{"formula": "B substituting for Si at the coincidence interface of tetragonal MoSi2(110) with β-Si3N4(0001)", "case": "one solute atom per 0.53 nm², matched at 3:1 surface cells, rotated by 29.9°, Si3N4 strained by 3.1% and 2.8%", "xc": "r²SCAN", "remark": "not checked against measurements; an idealized interface, with no sites tried inside the Si3N4; the solute relaxes over 1 Å off that site", "segregation energy from a substitutional site in bulk MoSi2 (negative if bound) (most stable site) [eV]": -0.91}
{"formula": "hcp Ru (11-21)[1-100] symmetric tilt grain boundary containing Al", "case": "replacing Ru at the most compressed boundary site, coverage of one solute atom per 0.84 nm²", "xc": "r²SCAN", "remark": "this method missed its lab check", "segregation energy from a substitutional site in bulk Ru (negative if bound) [eV]": -0.19}
{"formula": "amorphous In2O3", "case": "O atom (bonded to 4 In; 2.90 Å from the defect) at an O vacancy holding one H (charge +1; as H on metal; the missing O was bonded to 3 In; nearest metals In at 2.2 Å, In at 2.2 Å, In at 2.3 Å, In at 3.8 Å and In at 3.8 Å)", "xc": "r²SCAN", "remark": "such values missed their lab check; a learned potential made the glass", "quadrupole coupling C_Q of ¹⁷O [MHz]": -2.08, "field-gradient asymmetry η": 0.17}
{"formula": "short-circuited IrAl/BaTiO3/IrAl (001) heterostructure with Ir-terminated IrAl and with BaTiO3 in the tetragonal P4mm phase", "case": "16 cation planes thick, ending in TiO2 below and BaO above, CsCl-type IrAl strained to fit the film, abrupt single-domain model, polarized away from the top interface, planes counted from the interface that the polarization points away from", "xc": "r2SCAN+rVV10", "remark": "not checked against measurements; the electrode is strained by up to 6.2%", "density of states at the Fermi level in cation plane 7 [per eV per cation]": 0.0018, "density of states at the Fermi level in cation plane 8 [per eV per cation]": 0.12, "density of states at the Fermi level in cation plane 9 [per eV per cation]": 0.0016, "density of states at the Fermi level in cation plane 10 [per eV per cation]": 0.14, "density of states at the Fermi level in cation plane 11 [per eV per cation]": 0.0023, "density of states at the Fermi level in cation plane 12 [per eV per cation]": 0.22}